Nb7Co6 [R-3m], at 16 GPa
functional: PBEsol
DOS near EF (about ±0.4 eV): 0.980 states/eV per atom

Pb3ZrTiSnO9 [Cm]
functional: AM05
calculated band gap Eg: 2.56 eV

W3MoCu2Al10 [P4/mmm], ε_biax = +1% in the (001) plane
functional: PET-OMat-S (machine-learned potential)
volume: 15.0 A^3/atom

P2Ir2O7 [Fd-3m]
functional: MACE-MPA-0 (machine-learned potential)
wavenumber of the lowest-lying optical phonon at the Brillouin zone centre (negative if imaginary): -417.5 cm^-1

Na2SiMoN4 [I-4], +4.5% (001) biaxial strain, out-of-plane dimension fixed
functional: r2SCAN
remark: doubtful
harmonic mean of the directional hole effective masses: 1.824 m_0

AtBr2Cl [Cmc2_1]
functional: PET-MAD-S 1.6+D3(BJ) (machine-learned potential)
formation energy from the elements: -0.41 eV/atom

C2N2O [Cmce]
functional: rVV10
wavenumber of the lowest-lying optical phonon at the Brillouin zone centre (negative if imaginary): -52.81 cm^-1

Pt5Cu [P4/mmm]
functional: EAM (force field)
volume: 14.3 A^3/atom

cubic perovskite BaNbO3 [Pm-3m], at 2 GPa
functional: PET-OMAD-S (machine-learned potential)
polycrystalline longitudinal sound velocity: 6.717 km s⁻¹
polycrystalline transverse sound velocity: 3.687 km s⁻¹
elastic Debye temperature θD: 514.7 K

Pr2O3 [P-3m1], ε_biax = -3.6% in the (11-20) plane
functional: PBEsol
cell parameter a: 3.715 Å
cell parameter along the c axis: 5.647 Å
ρ: 7.843 g/cc
average distance from each atom to its closest neighbor: 2.303 Å
smallest first-neighbour distance of oxygen: 2.264 Å
longest center-to-vertex distance in the O coordination polyhedron: 2.623 Å
experiment: unstrained Pr2O3 (hexagonal, P-3m1): density 7.07 g/cm³ (printed as relative density); unstrained Pr2O3 (trigonal, P-3m1): a = 3.859, c = 6.008 Å

CdHg4Se2Te3 [C2/m], at 3 GPa
functional: r2SCAN
calculated band gap Eg: 0.00 eV

ZrSnPtS6 [P3m1], +1% biaxial strain in the (0001) plane
functional: HSE06+D3
calculated direct band gap: 2.015 eV
total energy per atom referenced to zero strain: 2.426 meV per atom
average in-plane stress (tensile positive): 1.835 GPa

CuGa4AlTe8 [P-42m], uniaxial [001] strain of -3%
functional: TASK
calculated direct band gap: 0.977 eV

SmAg2Zn [C2/c]
functional: PBEsol
ρ: 8.742 g/cc
average distance from each atom to its closest neighbor: 2.744 Å
cell parameter a: 5.418 Å
b: 12.92 Å
cell parameter along the c axis: 5.352 Å
lattice angle β of the conventional cell: 118.9 degrees

CsYCl2Br2 [R3m], lattice parameters set to RbYCl2Br2 values
functional: HSE06@PBE
calculated direct band gap: 5.713 eV

In3Al2BP6 [P3m1], at 6 GPa
functional: HSE06
volume: 20.2 A^3/atom

Hg4P2BrCl [I-4]
functional: r2SCAN
ρ: 6.791 g/cc
average distance from each atom to its closest neighbor: 2.578 Å
cell parameter a: 6.084 Å
cell parameter along the c axis: 12.94 Å
average distance from the Hg site to its 2 nearest neighbors: 2.428 Å

Al4CO4 [Cmc2_1], uniaxial [100] strain of +1%
functional: PBEsol
strong-absorption edge at α = 10 × 10⁴ cm⁻¹: 5.018 eV
reflectivity R(λ = 589 nm): 9.999 %
RI at 589 nm: 1.925
Im(ñ) at 589 nm: 0.000
RI at 193 nm: 2.349
Im(ñ) at 193 nm: 0.804
experiment: unstrained Al4CO4 (orthorhombic): refractive index 2.01 (at 589 nm, greatest principal value)

MgGa2SnO6 [P-3m1]
functional: HSE06+D3
volume: 11.8 A^3/atom

Cd3AsCl2Br [Pm]
functional: MACE-MPA-0 (machine-learned potential)
formation energy from the elements: -0.78 eV/atom

C3Si3N8 [P-6]
functional: PET-OMAD-S (machine-learned potential)
Hill-averaged shear modulus GH: 159.9 GPa
VRH Young's modulus: 397.0 GPa
elastic stiffness coefficient c11: 493.7 GPa
elastic stiffness coefficient c12: 193.4 GPa
elastic stiffness coefficient c13: 92.10 GPa
elastic stiffness coefficient c33: 560.4 GPa

chalcopyrite ZnSiP2 [I-42d]
functional: r2SCAN
calculated direct band gap: 1.555 eV
experiment: smallest direct gap 3.03 eV (80 K, thermoreflection)

BaCaMg4P4 [Cmme]
functional: PBEsol
calculated band gap Eg: 0.43 eV

Ta3V4 [I4/mmm]
functional: r2SCAN
DOS near EF (about ±0.2 eV): 1.546 states/eV per atom
Hill-averaged shear modulus GH: 43.29 GPa
VRH Young's modulus: 121.0 GPa
elastic stiffness coefficient c11: 277.3 GPa
elastic stiffness coefficient c12: 155.2 GPa
elastic stiffness coefficient c13: 154.6 GPa